| formula | space group | functional | result |
|---|---|---|---|
| Li1 O12 P4 Yb1 | C2/c, #15 | r²SCAN | Yb-projected spin moment magnitude from a calculation with spin-orbit coupling 0.88 Bohr magnetons; spin contribution to the total magnetic moment with SOC 0.91 μB per formula unit |
| Fr4VS4 | P42/nmc | r²SCAN+rVV10 | V-projected spin moment magnitude from a calculation with spin-orbit coupling 0.88 Bohr magnetons; spin contribution to the total magnetic moment with SOC 1.00 μB per formula unit |
| Ir3 Sr2 Zn2 | C2/m, #12 | r²SCAN | Ir-projected spin moment magnitude from a calculation with spin-orbit coupling 0.22 Bohr magnetons |
| Am1 N3 P1 | C222₁, #20 | r²SCAN | Am-projected spin moment magnitude from a calculation with spin-orbit coupling 4.62 Bohr magnetons; spin contribution to the total magnetic moment with SOC 4.85 μB per formula unit |
| Br8 Cd1 Co2 Tl1 | P1̄, #2 | r²SCAN+U+rVV10 | Co-projected spin moment magnitude from a calculation with spin-orbit coupling 2.61 Bohr magnetons |
| Mg1 Np1 O6 Pt1 | P3̄1c, #163 | r²SCAN | Np-projected spin moment magnitude from a calculation with spin-orbit coupling 0.96 Bohr magnetons; spin contribution to the total magnetic moment with SOC 0.94 μB per formula unit |
| Pt1 Si2 V2 | P4/mbm, #127 | r²SCAN | V-projected spin moment magnitude from a calculation with spin-orbit coupling 1.71 Bohr magnetons |
| Ba1 Li2 O7 Pu2 | I4/mmm, #139 | r²SCAN | Pu-projected spin moment magnitude from a calculation with spin-orbit coupling 2.42 Bohr magnetons |
| HfMnAl | Amm2 | r²SCAN | Hf-projected spin moment magnitude from a calculation with spin-orbit coupling 0.32 Bohr magnetons; spin contribution to the total magnetic moment with SOC 1.01 μB per formula unit |
| Fe6 Sb1 Sc12 | Im3̄, #204 | r²SCAN | Sc-projected spin moment magnitude from a calculation with spin-orbit coupling 0.20 Bohr magnetons; Fe-projected spin moment magnitude from a calculation with spin-orbit coupling 2.00 Bohr magnetons; spin contribution to the total magnetic moment with SOC 7.29 μB per formula unit |
| La2 Ni1 Np1 S5 | Cmc2₁, #36 | r²SCAN | Ni-projected spin moment magnitude from a calculation with spin-orbit coupling 0.72 Bohr magnetons; Np-projected spin moment magnitude from a calculation with spin-orbit coupling 3.30 Bohr magnetons |
| Gd1 In3 Pd1 Pt2 Y2 | Amm2, #38 | r²SCAN | Gd-projected spin moment magnitude from a calculation with spin-orbit coupling 7.07 Bohr magnetons |
| F1 I6 Li4 Mn1 | F4̄3m, #216 | r²SCAN+U+rVV10 | Mn-projected spin moment magnitude from a calculation with spin-orbit coupling 4.38 Bohr magnetons; spin contribution to the total magnetic moment with SOC 4.14 μB per formula unit |
| Fe3 Nb2 Pt4 | C2/m, #12 | r²SCAN | Nb-projected spin moment magnitude from a calculation with spin-orbit coupling 0.40 Bohr magnetons; Fe-projected spin moment magnitude from a calculation with spin-orbit coupling 3.01 Bohr magnetons; Pt-projected spin moment magnitude from a calculation with spin-orbit coupling 0.13 Bohr magnetons; spin contribution to the total magnetic moment with SOC 8.20 μB per formula unit |
| BiCu2O2(PO4) | Pnma | r²SCAN | Cu-projected spin moment magnitude from a calculation with spin-orbit coupling 0.65 Bohr magnetons |
| Ac1 Ce2 Rb3 Te6 | C2/m, #12 | r²SCAN+rVV10 | Ce-projected spin moment magnitude from a calculation with spin-orbit coupling 1.04 Bohr magnetons |
| Cs1 Ir1 O8 P2 | R3̄, #148 | r²SCAN | Ir-projected spin moment magnitude from a calculation with spin-orbit coupling 0.64 Bohr magnetons; spin contribution to the total magnetic moment with SOC 1.65 μB per formula unit |
| F6 Hg3 Re1 | C2/m, #12 | r²SCAN+rVV10 | Re-projected spin moment magnitude from a calculation with spin-orbit coupling 0.87 Bohr magnetons; spin contribution to the total magnetic moment with SOC 1.92 μB per formula unit |
| Cr1 Nb2 Te4 | C2/m, #12 | r²SCAN | Cr-projected spin moment magnitude from a calculation with spin-orbit coupling 3.52 Bohr magnetons |
| La2 Ni1 Pa1 S5 | Cmc2₁, #36 | r²SCAN | Pa-projected spin moment magnitude from a calculation with spin-orbit coupling 0.50 Bohr magnetons |
| Cl4 F2 Np1 Tl2 | C2/m, #12 | r²SCAN+rVV10 | Np-projected spin moment magnitude from a calculation with spin-orbit coupling 2.38 Bohr magnetons; spin contribution to the total magnetic moment with SOC 2.87 μB per formula unit |
| Na3AuIn3O8 | C2/m | r²SCAN | Au-projected spin moment magnitude from a calculation with spin-orbit coupling 0.30 Bohr magnetons |
| Y6IrO12 | R-3 | r²SCAN | Ir-projected spin moment magnitude from a calculation with spin-orbit coupling 1.15 Bohr magnetons |
| Rb4U3PuS12 | Im-3m | r²SCAN+rVV10 | Pu-projected spin moment magnitude from a calculation with spin-orbit coupling 3.69 Bohr magnetons |
| Al1 Fe1 Ta1 | Amm2, #38 | r²SCAN | Fe-projected spin moment magnitude from a calculation with spin-orbit coupling 2.23 Bohr magnetons; spin contribution to the total magnetic moment with SOC 0.95 μB per formula unit |
| Cs1 O6 Pu1 Ru1 | P1̄, #2 | r²SCAN | Ru-projected spin moment magnitude from a calculation with spin-orbit coupling 1.17 Bohr magnetons |
| Cl6 Cs3 Np1 | C2/m, #12 | r²SCAN+rVV10 | Np-projected spin moment magnitude from a calculation with spin-orbit coupling 3.55 Bohr magnetons; spin contribution to the total magnetic moment with SOC 3.88 μB per formula unit |
| Br6 Ca1 Cs2 Pu1 | Fm3̄m, #225 | r²SCAN+U | Pu-projected spin moment magnitude from a calculation with spin-orbit coupling 5.40 Bohr magnetons; spin contribution to the total magnetic moment with SOC 5.87 μB per formula unit |
| Ra2SrPuO6 | P21/c | r²SCAN+U | Pu-projected spin moment magnitude from a calculation with spin-orbit coupling 1.94 Bohr magnetons |
| TlCeMnS3 | Pnma | r²SCAN | Ce-projected spin moment magnitude from a calculation with spin-orbit coupling 0.99 Bohr magnetons; Mn-projected spin moment magnitude from a calculation with spin-orbit coupling 4.01 Bohr magnetons |
| B2 Mo1 O6 Pb1 | R3̄, #148 | r²SCAN+U | Mo-projected spin moment magnitude from a calculation with spin-orbit coupling 1.17 Bohr magnetons; spin contribution to the total magnetic moment with SOC 1.99 μB per formula unit |
| Ce3 Li3 Pa1 Se8 | R3̄m, #166 | r²SCAN+rVV10 | Ce-projected spin moment magnitude from a calculation with spin-orbit coupling 1.00 Bohr magnetons; Pa-projected spin moment magnitude from a calculation with spin-orbit coupling 0.83 Bohr magnetons; spin contribution to the total magnetic moment with SOC 3.90 μB per formula unit |